Simulation summary

## RuNb₂Si₂ (space group C2/m, no. 12), neutral V_Nb, 30 atoms/cell
r²SCAN results
average outward displacement of the defect's nearest neighbors: -0.025 Å
largest displacement of a host atom: 0.195 Å

## Ni₅Pd₂Fe (space group I4/mmm, no. 139), neutral V_Ni (next to 4 Fe and 8 Ni), 32 atoms/cell
r²SCAN results
average outward displacement of the defect's nearest neighbors: -0.037 Å
largest displacement of a host atom: 0.063 Å

## Ga₃Ag₅Sr₂ (space group P4̄m2, no. 115), neutral V_Sr, 30 atoms/cell
r²SCAN results
average outward displacement of the defect's nearest neighbors: -0.016 Å
largest displacement of a host atom: 0.071 Å

## Rh₂Pt₂Ca₃Ge₄ (space group Immm, no. 71), neutral V_Pt, 33 atoms/cell
r²SCAN results
average outward displacement of the defect's nearest neighbors: -0.028 Å
largest displacement of a host atom: 0.053 Å